r²SCAN predicts that the (100) surface of BeCdSn2P4 (space group I-4) (14.2 Å film) has an average distance from each atom to its closest neighbor of 2.319 Å, an extent of the slab's atomic coordinates along the surface normal of 13.42 Å and a min. internuclear distance of 2.077 Å.
GGA-PBE gives the (010) facet of MoGeSi (space group #65) (8.1 Å thick) an average distance from each atom to its closest neighbor of 2.562 Å, an extent of the slab's atomic coordinates along the surface normal of 7.169 Å and a min. internuclear distance of 2.423 Å.
GGA-PBE gives the (001) surface of FeCo2Se4 (space group C2/m) (5.4 Å film) an average distance from each atom to its closest neighbor of 2.258 Å, an extent of the slab's atomic coordinates along the surface normal of 4.398 Å and a min. internuclear distance of 2.234 Å.
GGA-PBE gives the (110) facet of IrNi2Au (space group #47) (8.7 Å thick) an average distance from each atom to its closest neighbor of 2.555 Å, an extent of the slab's atomic coordinates along the surface normal of 6.824 Å and a min. internuclear distance of 2.453 Å.
GGA-PBE gives the (11-20) facet of wurtzite cadmium sulfide (space group #186) (4.2 Å thick) an average distance from each atom to its closest neighbor of 2.477 Å, an extent of the slab's atomic coordinates along the surface normal of 2.406 Å and a min. internuclear distance of 2.477 Å.
GGA-PBE gives the (11-20) facet of Pb2CGe (space group #160) (6.2 Å thick) (remark: doubtful: the cells may differ in a second way, such as a distortion that only some of them made, so their differences needn't come from the stated change) an average distance from each atom to its closest neighbor of 2.187 Å, an extent of the slab's atomic coordinates along the surface normal of 5.431 Å and a min. internuclear distance of 1.280 Å.
GGA-PBEsol gives the (001) facet of B1 rubidium chloride (13.1 Å thick) an average distance from each atom to its closest neighbor of 3.245 Å, an extent of the slab's atomic coordinates along the surface normal of 9.789 Å and a min. internuclear distance of 3.237 Å.
PBE+D3(BJ) predicts that a sheet of Bi2SbAsSeTe5 (space group Pm) (1 layer) has an average distance from each atom to its closest neighbor of 2.944 Å, a height difference Δz between the highest and lowest atoms of 7.447 Å, a unit-cell parameter a of 4.194 Å and a unit cell dimension b of 7.314 Å.
GGA-PBEsol predicts that the (11-20) facet of GeSi4C (space group #156) (3.6 Å thick) has an average distance from each atom to its closest neighbor of 2.048 Å, an extent of the slab's atomic coordinates along the surface normal of 2.823 Å and a min. internuclear distance of 1.794 Å.
r²SCAN gives the (110) facet of rock-salt scandium monosulfide (9.1 Å thick) an average distance from each atom to its closest neighbor of 2.532 Å, an extent of the slab's atomic coordinates along the surface normal of 7.540 Å and a min. internuclear distance of 2.451 Å.
r²SCAN gives the (11-20) facet of anti-CdI2-type silver subfluoride (5.9 Å thick) an average distance from each atom to its closest neighbor of 2.426 Å, an extent of the slab's atomic coordinates along the surface normal of 4.513 Å and a min. internuclear distance of 2.424 Å.
GGA-PBEsol predicts that the (010) facet of m-lanthanum niobate (17.1 Å thick) has an average distance from each atom to its closest neighbor of 1.957 Å, an extent of the slab's atomic coordinates along the surface normal of 16.18 Å and a min. internuclear distance of 1.825 Å.
GGA-PBEsol gives the (0001) surface of RuCo2 (space group P-3m1) (6.1 Å film) (remark: not the ground state) an average distance from each atom to its closest neighbor of 2.497 Å, an extent of the slab's atomic coordinates along the surface normal of 4.031 Å and a min. internuclear distance of 2.497 Å.
GGA-PBEsol gives the (110) facet of CaF2-type cobalt disilicide (3.8 Å thick) an average distance from each atom to its closest neighbor of 2.264 Å, an extent of the slab's atomic coordinates along the surface normal of 2.015 Å and a min. internuclear distance of 2.264 Å.
r²SCAN gives the (010) facet of PtPdGeSi (space group #26) (12.2 Å thick) an average distance from each atom to its closest neighbor of 2.438 Å, an extent of the slab's atomic coordinates along the surface normal of 10.97 Å and a min. internuclear distance of 2.356 Å.
GGA-PBEsol gives the (010) facet of Ga2Al3NP4 (space group #8) (7.4 Å thick) an average distance from each atom to its closest neighbor of 2.146 Å, an extent of the slab's atomic coordinates along the surface normal of 6.295 Å and a min. internuclear distance of 1.816 Å.
GGA-PBEsol gives the (010) facet of MoFeAl6 (space group #12) (3.6 Å thick) (remark: doubtful) an average distance from each atom to its closest neighbor of 2.463 Å, an extent of the slab's atomic coordinates along the surface normal of 3.336 Å and a min. internuclear distance of 2.322 Å.
GGA-PBEsol predicts that the (001) facet of ditungsten carbide (W2C) (space group #60) (10.4 Å thick) has an average distance from each atom to its closest neighbor of 2.080 Å, an extent of the slab's atomic coordinates along the surface normal of 8.952 Å and a min. internuclear distance of 2.059 Å.
GGA-PBEsol gives a (100) film of TaPO5 (about 10 Å thick (on the ordered crystal's own axes), with S for the outermost O) an average distance from each atom to its closest neighbor of 1.685 Å, a height difference Δz between the highest and lowest atoms of 10.10 Å and a distance from a substituted site to the nearest host atom in the film of 1.916 Å.
GGA-PBE predicts that the (101) surface of Sr2Cu6P5 (space group I4/mmm) (8.1 Å film) has an average distance from each atom to its closest neighbor of 2.438 Å, an extent of the slab's atomic coordinates along the surface normal of 7.751 Å and a min. internuclear distance of 2.290 Å.
GGA-PBEsol predicts that the (100) surface of WGeSi (space group I4mm) (4.9 Å film) has an average distance from each atom to its closest neighbor of 2.511 Å, an extent of the slab's atomic coordinates along the surface normal of 3.571 Å and a min. internuclear distance of 2.413 Å.
GGA-PBE gives the (100) facet of CuSn4AuBi4 (space group #5) (13.2 Å thick) an average distance from each atom to its closest neighbor of 2.825 Å, an extent of the slab's atomic coordinates along the surface normal of 12.36 Å and a min. internuclear distance of 2.719 Å.
r2SCAN+D3(BJ) gives a 2D form of In3Ga3S2Se4 (space group #8) (1-layer) an average distance from each atom to its closest neighbor of 2.472 Å, a height difference Δz between the highest and lowest atoms of 5.469 Å, a unit-cell parameter a of 3.815 Å and a unit cell dimension b of 19.89 Å.
GGA-PBE gives the (001) facet of ZnBi2O6 (space group #136) (14.9 Å thick) an average distance from each atom to its closest neighbor of 2.090 Å, an extent of the slab's atomic coordinates along the surface normal of 13.73 Å and a min. internuclear distance of 2.008 Å.
r²SCAN predicts that the (100) facet of In5P3Sb2 (space group #44) (6.5 Å thick) has an average distance from each atom to its closest neighbor of 2.601 Å, an extent of the slab's atomic coordinates along the surface normal of 5.229 Å and a min. internuclear distance of 2.526 Å.
GGA-PBE predicts that the (100) facet of cobalt aluminide (CoAl) (space group #59) (9.4 Å thick) has an average distance from each atom to its closest neighbor of 2.429 Å, an extent of the slab's atomic coordinates along the surface normal of 8.178 Å and a min. internuclear distance of 2.386 Å.
GGA-PBE gives the (0001) facet of 4H-copper (14.7 Å thick) an average distance from each atom to its closest neighbor of 2.563 Å, an extent of the slab's atomic coordinates along the surface normal of 12.55 Å and a min. internuclear distance of 2.557 Å.
r²SCAN gives the (100) facet of ThBi2 (space group #129) (4.5 Å thick) an average distance from each atom to its closest neighbor of 3.121 Å, an extent of the slab's atomic coordinates along the surface normal of 3.919 Å and a min. internuclear distance of 3.106 Å.
GGA-PBE gives the (11-20) facet of wurtzite zinc sulfide (7.7 Å thick) an average distance from each atom to its closest neighbor of 2.293 Å, an extent of the slab's atomic coordinates along the surface normal of 6.035 Å and a min. internuclear distance of 2.265 Å.
GGA-PBEsol predicts that the (110) facet of B2 CoFe (5.9 Å thick) has an average distance from each atom to its closest neighbor of 2.398 Å, an extent of the slab's atomic coordinates along the surface normal of 4.008 Å and a min. internuclear distance of 2.361 Å.
r²SCAN gives the (111) facet of antifluorite magnesium germanide (space group #225) (11.0 Å thick) an average distance from each atom to its closest neighbor of 2.716 Å, an extent of the slab's atomic coordinates along the surface normal of 8.812 Å and a min. internuclear distance of 2.679 Å.
DFT-LDA gives the (11-20) facet of wurtzite indium antimonide (space group #186) (11.4 Å thick) an average distance from each atom to its closest neighbor of 2.781 Å, an extent of the slab's atomic coordinates along the surface normal of 9.595 Å and a min. internuclear distance of 2.758 Å.